At the r2SCAN meta-GGA level, monoclinic Hf<sub>4</sub>Lu<sub>2</sub>C<sub>3</sub>N<sub>3</sub> [P2/m] shows a mean separation ⟨d⟩ between lutetium and its 6 closest neighbors of 2.394 Å.